Computed values

When CuAl2 (space group P-3m1) ((11-20) plane strained biaxially by +1.5%) is calculated with DFT (LDA), the mean density of states in a window of roughly ±0.2 eV centred on E_F is 0.245 states/eV per atom and the average v_F is 10.31 10⁵ m/s.